DFT results

We ran r2SCAN on MgTi3Zn4 in Pmmm and found that its elastic constant (C11) is 117 GPa, its elastic constant (C12) is 97.5 GPa, its elastic constant (C13) is 95.0 GPa, its elastic constant (C22) is 196 GPa, its elastic constant (C23) is 11.7 GPa and its elastic constant (C33) is 196 GPa. When Tl2Te2O5 in P21/c is calculated with r2SCAN+rVV10, the elastic constant (C46) is -1.6 GPa.